Simulation summary

formula; symmetry; system; method; result
body-centered cubic Ag; -; -; LDA; "mean density of states in a window of roughly ±0.2 eV centred on EF 0.271 states/eV per atom; average vF 14.03 10⁵ m/s"
PbCd2S3 (lead cadmium sulfide); Cc; -3.6% uniaxial deformation along [010]; RPBE; directionally averaged hole effective mass (harmonic mean) 1.106 mₑ
Ga2CO; P3m1; -0.5% uniaxial deformation along [11-20]; PET-OMat-S (machine-learned potential); "strain energy per atom 0.171 meV atom⁻¹; σ_uniaxial (tensile > 0) -0.986 GPa"
In2Ga4AlP7; Imm2; -; PBE+D3(BJ); average electron effective mass 0.24 mₑ